First-principles data

According to PET-OMAD-S (machine-learned potential), the (110) surface of ScPdAuZn (space group F-43m) (13.5 Å film) has a surface energy per unit area of 1.19 J m-2. According to HSE06, a tetragonal Pt2CuAl(100) slab (space group I4/mmm) (slab thickness = 8.0 Å) (remark: doubtful: it includes the strain energy of another functional's geometry) has a surface energy per unit area of 2.01 J m-2. According to r2SCAN, a monoclinic In5Cl3I2(100) slab (space group C2/m) (slab thickness = 12.7 Å) has a surface energy per unit area of -0.01 J m-2. At the PBEsol level, a tetragonal YCu4Al2(101) slab (space group I4/mmm) (slab thickness = 4.0 Å) shows a surface energy per unit area of 1.69 J m-2. At the vdW-DF-C09 level, an orthorhombic BaPtBi3(010) slab (space group Pmn21) (slab thickness = 6.5 Å) (remark: doubtful: it includes the strain energy of another functional's geometry) shows a surface energy per unit area of 0.54 J m-2. At the r2SCAN level, a rhombohedral Ag3Al4(11-20) slab (space group R-3m) (slab thickness = 7.4 Å) shows a surface energy per unit area of 1.00 J m-2. According to MACE-MPA-0 (machine-learned potential), the (110) surface of NbRhSb (space group F-43m) (4.3 Å film) has a surface energy per unit area of 1.23 J m-2. According to r²SCAN+D3(BJ), a hexagonal LaRhIn(10-10) slab (space group P-62m) (slab thickness = 6.5 Å) has a surface energy per unit area of 1.31 J m-2. According to r2SCAN, a cubic Fr2RbLuF6(110) slab (space group Fm-3m) (slab thickness = 6.8 Å) has a surface energy per unit area of 0.27 J m-2. According to r2SCAN, the (100) surface of Mg3SSe2 (space group Immm) (7.6 Å film) has a surface energy per unit area of 0.81 J m-2. According to r2SCAN, a tetragonal Ti2WAl(110) slab (space group P4/mmm) (slab thickness = 11.4 Å) has a surface energy per unit area of 2.41 J m-2. At the PBEsol level, a monoclinic V4Rh(001) slab (space group C2/m) (slab thickness = 13.1 Å) shows a surface energy per unit area of 3.13 J m-2. According to HISS, a monoclinic HfNb3C2N2(010) slab (space group Cm) (slab thickness = 6.1 Å) (remark: doubtful: it includes the strain energy of another functional's geometry) has a surface energy per unit area of 3.06 J m-2. According to HSE06, a hexagonal La3AgAl3Ge2(10-10) slab (space group P-62m) (slab thickness = 6.3 Å) (remark: doubtful: it includes the strain energy of another functional's geometry) has a surface energy per unit area of 0.96 J m-2. According to MACE-MPA-0 (machine-learned potential), an orthorhombic Sr2Zn3O5(010) slab (space group Immm) (slab thickness = 6.3 Å) has a surface energy per unit area of 0.73 J m-2. At the MACE-MPA-0 (machine-learned potential) level, a rhombohedral Co3Ge2(10-11) slab (space group R-3m) (slab thickness = 16.6 Å) shows a surface energy per unit area of 1.43 J m-2.